When a substitutional chlorine impurity on a host site 4.0 Å below the stepped (321) face of molybdenum is calculated with rev-vdW-DF2, the vertical offset of Cl above the highest atoms of the clean substrate is -3.82 angstrom, the Cl offset from the lattice site is 0.43 angstrom, the Cl–Mo NN distance is 2.42 angstrom, the partial charge on Cl from Bader analysis is -0.74 e and the maximum host-atom displacement Δr_max is 0.09 angstrom. When Cl-doped stepped Rh(211) (one substitutional dopant in the top plane) (Cl displaced from the lattice site after relaxation) is calculated with rev-vdW-DF2, the vertical offset of Cl above the highest atoms of the clean substrate is 1.22 angstrom, the Cl offset from the lattice site is 2.27 angstrom, the Cl–Rh NN distance is 2.36 angstrom, the partial charge on Cl from Bader analysis is -0.40 e and the maximum host-atom displacement Δr_max is 0.11 angstrom.